DFT results

vapor-phase ligand metathesis of TiHBr3 with BH3 giving TiH2Br2 and BH2Br / ωB97X-D3(BJ) / Ti-H distance (new bond in the first product) 1.67 Å / Ti-H Mayer bond order (new bond in the first product) 0.97 / Hirshfeld charge on the Ti in the first product 0.41 e / B-Br distance (new bond in the second product) 1.89 Å / B-Br Mayer bond order (new bond in the second product) 1.34 / Hirshfeld charge on the B in the second product 0.15 e